First-principles data

GGA-PBEsol predicts that HfO₂ (space group P4₂/nmc) (under +3% of biaxial strain in the (001) plane) has a calculated largest energy gap near the Fermi level of 4.072 eV and a calculated energy gap between occupied and unoccupied states of 4.072 eV. Experimentally, unstrained HfO2 (phase not stated) has a band gap of 5.8 eV.

r²SCAN0 predicts that willemite-II Si₃N₄ (space group I4̄3d) has a calculated largest energy gap near the Fermi level of 6.670 eV and a calculated energy gap between occupied and unoccupied states of 6.670 eV. As measured, Si3N4 (amorphous) has a band gap of 5.0 eV (stoichiometric).